Crystal	Space group	System	Functional	Remark	Result
Rb2LiVO4	Cmc21	neutral Rb vacancy (7-fold site), 32-atom cell	r2SCAN meta-GGA	-	total spin moment ms of the cell 1 μB; largest atomic spin magnetic moment 0.133 μB
ordered ScAs0.5Sb0.5	P63/mmc	neutral lithium interstitial, 32-atom supercell, referenced to the pure elements	r²SCAN+SOC	-	formation enthalpy -0.18 eV
MoNb5	P4/mmm	titanium substituting for niobium (site 1 of 3), 1-in-20 replacement	r²SCAN+rVV10	-	ΔE_sub 0.22 eV
ZnSnGe2O7	C2	neutral O vacancy (site 1 of 4), 33-atom cell, from the pure elements	MACE-MPA-0 (machine-learned potential)	-	formation enthalpy 3.40 eV
Ga2CuAsTe2	I-4m2	-	PET-MAD-S 1.6 (machine-learned potential)	-	mean atomic volume 25.9 Å³/atom
LiSnBr3	P21/m	(010) surface, 6.5 Å film	optB88-vdW	doubtful: it includes the strain energy of another functional's geometry	surface energy γ 0.29 J/m²
Ag7Cu	I4/mmm	neutral Cu interstitial, 32-atom cell, Ag-rich	PET-OMat-S (machine-learned potential)	-	formation enthalpy 1.23 eV
AuIrTi4	P4/mmm	(110) slab, 8.6-Å-thick slab	HSE06 hybrid DFT	-	electron work function 4.06 eV